formula; system; theory; remark; result
Ir(111), with a quarter layer of O in fcc hollows (2×2); S atom (bonded to O and 2 Cl, and to Ir of the surface) of intact adsorbed SOCl2, coverage 0.98 per nm²; RPBE ΔSCF on r2SCAN+rVV10 geometries; at best metastable, as a reacted form is lower; binding energy of the S 2p3/2 photoemission line (zero at the Fermi level, calibrated using one measured line) 165.60 eV
single-layer NbOI₂ with the NbOI₂ structure; under +4% biaxial strain, the two metal atoms per cell shifted oppositely, on the polar form's lattice; DFT (PBEsol); not checked against measurements; relative energy vs. the polar state 11.51 meV per 8-atom cell